Calculated properties

A neutral S-on-Cu antisite in Li5CuO2S (space group P4/mmm) (36-atom cell, from the pure elements) was studied in AM05 (remark: doubtful: it includes the strain energy of another functional's geometry), where its energy of formation equals 1.17 eV. Within PBEsol, a neutral Al monovacancy (site 1 of 4) in monoclinic ordered In0.2Al0.8Sb (space group Cm, No. 8) (30-atom supercell, referenced to the pure elements) is found to have an energy of formation of 2.31 eV.